Calculated properties

- ZnO (space group P6_3mc) doped with 8.8×10²⁰ cm⁻³ of Ta replacing 2.08% of the Zn atoms, periodic array of neutral dopants, at the undoped r2SCAN lattice, site symmetry 3m, no spin-orbit coupling: HSE06 on r²SCAN geometries (remark: not checked against measurements; its carriers are neither clearly free nor bound) calculated average energy of the dopant-induced band in the gap above E_v 1.85 eV, calculated onset of the in-gap impurity band (VBM set to zero) 1.56 eV, calculated E_top − E_VBM for the impurity band in the gap 1.90 eV, in-gap impurity band (IB) occupancy 100 %, percentage tantalum character of the dopant-induced band in the gap 3 %, contribution of the atoms neighboring Ta to the in-gap impurity band 2 %
- substitutional Sn on an Zn site with added H near the amorphous Al2O3/amorphous InGaZn4O7 interface, 0.3 Å into the amorphous InGaZn4O7 from interface 1: HSE (remark: one site in one model; shallow levels aren't counted; its depth differs with its charge) stable charge state at the a-InGaZn4O7 VBM 3 e, thermodynamically stable charge state for E_F at the a-InGaZn4O7 CBM 1 e
- hydroxyl-terminated m-HfO2(-111) with 2.3 terminal and 2.3 bridging OH groups per nm², etch step *Hf + *OH + HI(g) → *Hf-I + H2O(g) (HI turning OH into H2O), 1.31 nm² cell: r²SCAN+rVV10 (remark: not checked against measurements; no saddle was found; the barrier from the intact adsorbed state is unknown) reaction barrier with respect to the path's starting point 0.00 eV, E_a,overall (largest rise from any state to a later one, incl. desorption) 1.25 eV
- InGaZnO4 (amorphous, quench rate = 270 K/ps), In atom (with a share of the trapped electrons; neighbours O at 2.11, 2.15, 2.17 and 2.18 Å; nearest metal Ga at 3.03 Å; 1.98 Å from the defect) at an O vacancy (charge 0; the missing O was bonded to 2 In and 1 Ga; nearest metals Ga at 1.7 Å, In at 2.0 Å, In at 2.5 Å, Zn at 2.9 Å and In at 3.0 Å): LAK on r²SCAN geometries (remark: such values missed their lab check, which had only other elements; a learned potential made the glass) ¹¹⁵In quadrupolar coupling constant C_Q -112 MHz, asymmetry parameter of the nuclear quadrupole interaction 0.62
- CH3CHNHCH3 on the Ni/Si-terminated (111) surface of NiSi: rev-vdW-DF2 smallest bond length between C of the adsorbate and Si of the surface 1.96 angstrom, smallest bond length between N of the adsorbate and Si of the surface 2.06 angstrom, d_C–C of the adsorbed species 1.52 angstrom, longest C–N bond in the adsorbed species 1.51 angstrom
- single Sb atom on suspended graphene with a one-ring pore (six C atoms removed) and O substituted at its 6 rim sites, where it lands: r²SCAN+rVV10 (remark: this method missed its lab check) normal distance to the central plane of the 2D layer 2.52 angstrom
- Al⁺ + CF3⁻ ion-pair channel in electron collisions with gas-phase Al(CF3): r²SCAN-D4//ωB97X-D3(BJ) (remark: not checked against measurements) thermodynamic energy threshold E_thr at 0 K 7.43 eV
- bond scission of adsorbed Al(CH3)F2 that gives AlF2* and CH3* on the Al-terminated (110) surface of Al3Ti: optB88-vdW//rev-vdW-DF2 (remark: the same calculation in rev-vdW-DF2 missed its lab check; the top lies below the separated reactants or products) reaction barrier measured from the adsorbed reactant 0.53 eV, TS energy vs. gas-phase reactant -1.33 eV
- an O vacancy holding one H in amorphous In-Ga-Zn oxide (In:Ga:Zn = 1:3:2), charge -1, with H bonded to Ga at 1.53 Å, and 2.53 Å from the nearest O: r²SCAN (remark: a learned potential made the glass; this method's wavenumbers just missed their lab check) highest H vibrational frequency in the harmonic approximation 2074 cm^-1, Bader charge of H -0.37 e
- exchange reaction HfCl4(g) + SiH(CH3)3(g) → HfHCl3(g) + SiCl(CH3)3(g): ωB97X-D3(BJ) activation entropy at 298 K and 1 bar relative to the separated reactants on the singlet surface -163.6 J/(mol K), ZPE contribution to ΔH‡ relative to the separated reactants on the singlet surface 3.9 kJ mol⁻¹
- isolated neutral Si–Ag diatomic system, lowest electronic state found, spin-unrestricted: scalar-relativistic LDA (remark: unlike r2SCAN's) difference between the numbers of majority- and minority-spin electrons at 1.3 Å 1, difference between the numbers of majority- and minority-spin electrons at 1.4 Å 1, difference between the numbers of majority- and minority-spin electrons at 1.5 Å 1
- β-Ga2O3 (C2/m), Li on Ga's site next to interstitial H, in its lowest form at each charge: HSE (remark: not checked against measurements) trace of the relaxation volume tensor for q = -1, E_F at the VBM 1.6 Å3, relaxation volume (charge state -1, electron reservoir at the CBM) -5.8 Å3, strain derivative of the defect formation energy, dE_f/dε, for biaxial tension in the (001) plane, q = -1, E_F at the VBM -41 meV/%, strain derivative of the defect formation energy under uniaxial tension along [100], charge state -1, Fermi level at the VBM -29 meV/%